Simulation summary

1. silicon vacancy close to the interface between a SiO2 overlayer and 4H-SiC(11-20), 0.7 Å into the 4H-SiC from interface 1, at a site bonded to 3 C + 1 O, Fermi level at the VBM of 4H-SiC, against Si: r2SCAN (remark: one site in one model; not checked against measurements) formation energy (charge -2) 10.46 eV, formation energy (charge -3) 13.13 eV
2. clean (110) surface of tungsten, Cl atom (bonded to Al) of intact adsorbed AlCl3, coverage 0.88 per nm²: r2SCAN ΔSCF on r2SCAN+rVV10 geometries (remark: not checked against measurements; at best metastable, as a reacted form is lower) initial-state part of the Cl 2p3/2 shift (relative to Cl bonded to Al in gaseous AlCl3, after adding the adsorbate-free surface's work function) -0.83 eV